{"compound": "Co occupying an Al site at the coincidence-site-lattice Σ9 (221)[1-10] symmetric tilt boundary in CsCl-type NiAl", "system": "substituted for the most compressed Al atom, one solute atom per 0.74 nm² of grain boundary", "method": "DFT-r2SCAN", "remark": "not checked against measurements", "ΔE_seg from a substitutional site in bulk NiAl (negative = attractive) [eV]": 0.10}